Within r2SCAN, the 193Ir nuclear gamma resonance (NGR) spectrum of Mo2IrPt [Pmmm] is found to have a quadrupole splitting (Ir) of 1.27 mm/s, a field gradient Vzz (Ir) of 7.84 ×10²¹ V/m² and a field gradient's asymmetry (Ir) of 0.57.
The 197Au nuclear gamma resonance (NGR) spectrum of Sc3Au2Zn [P4/mmm] was studied in r2SCAN, where its quadrupole splitting (Au) equals -0.48 mm/s, its field gradient Vzz (Au) equals -4.56 ×10²¹ V/m² and its field gradient's asymmetry (Au) equals 0.00.
The 197Au nuclear gamma resonance (NGR) spectrum of Ti6AuZn5 [Cmmm] was studied in r2SCAN, where its quadrupole splitting (Au) equals -2.01 mm/s, its field gradient Vzz (Au) equals -18.8 ×10²¹ V/m² and its field gradient's asymmetry (Au) equals 0.25.
Within r²SCAN+rVV10, the 197Au nuclear gamma resonance (NGR) spectrum of KAuThTe3 [Cmcm] is found to have a quadrupole splitting (Au) of -0.49 mm/s, a field gradient Vzz (Au) of -4.51 ×10²¹ V/m² and a field gradient's asymmetry (Au) of 0.30.
Within r²SCAN+rVV10, the 197Au nuclear gamma resonance (NGR) spectrum of BaAu2SiTe4 [I-42m] is found to have a quadrupole splitting (Au) of 2.20 mm/s, a field gradient Vzz (Au) of 20.8 ×10²¹ V/m² and a field gradient's asymmetry (Au) of 0.00.
Within r2SCAN, the 197Au Mössbauer spectrum of Pd12CuAu6 [R-3] is found to have a quadrupole splitting (Au) of -0.12 mm/s, a field gradient Vzz (Au) of -1.03 ×10²¹ V/m² and a field gradient's asymmetry (Au) of 0.86.
Within r2SCAN, the 197Au nuclear gamma resonance (NGR) spectrum of Zr2RhAu [Amm2] is found to have a quadrupole splitting (Au) of 3.40 mm/s, a field gradient Vzz (Au) of 32.0 ×10²¹ V/m² and a field gradient's asymmetry (Au) of 0.05.
The 197Au nuclear gamma resonance (NGR) spectrum of Ca2LaAu [Pnma] was studied in r2SCAN, where its quadrupole splitting (Au) equals 2.59 mm/s, its field gradient Vzz (Au) equals 21.7 ×10²¹ V/m² and its field gradient's asymmetry (Au) equals 0.89.
The 197Au nuclear gamma resonance (NGR) spectrum of CaAgAu [Imm2] was studied in r2SCAN, where its quadrupole splitting (Au) equals 1.68 mm/s, its field gradient Vzz (Au) equals 15.7 ×10²¹ V/m² and its field gradient's asymmetry (Au) equals 0.25.
Within r2SCAN, the 197Au nuclear gamma resonance (NGR) spectrum of YAuSe2 [Pc] is found to have a quadrupole splitting (Au) of -3.10 mm/s, a field gradient Vzz (Au) of -26.9 ×10²¹ V/m² and a field gradient's asymmetry (Au) of 0.73.
The 197Au Mössbauer spectrum of Y4Cu2AuZn [R-3m] was studied in r2SCAN, where its quadrupole splitting (Au) equals 0.08 mm/s, its field gradient Vzz (Au) equals 0.73 ×10²¹ V/m² and its field gradient's asymmetry (Au) equals 0.00.
Within r2SCAN, the 197Au Mössbauer spectrum of Cu2AuSn [Ama2] is found to have a quadrupole splitting (Au) of 0.79 mm/s, a field gradient Vzz (Au) of 7.34 ×10²¹ V/m² and a field gradient's asymmetry (Au) of 0.33.